First-principles data

crystal & system & theory & remark & initial-state chemical shift of the O 1s binding energy from its mean in the defect-free film [eV] & O 1s BE shift (initial state only, same atom, defective minus pristine) [eV] \\
\hline
amorphous InGaZnO4 of low density (4.75 g/cm³) & O atom (bonded to 1 In and 2 Ga; 2.73 Å from the defect) at an O vacancy (charge +2; the missing O was bonded to 3 In and 1 Ga; nearest metals In at 2.0 Å, Ga at 2.2 Å, In at 2.4 Å, In at 2.8 Å and Zn at 3.5 Å) & DFT (r2SCAN) & not checked against measurements; a learned potential made the glass; without the cell's charged background, about 0.2 eV higher per unit of positive charge; with the core hole its sign may differ & 0.11 & 0.37 \\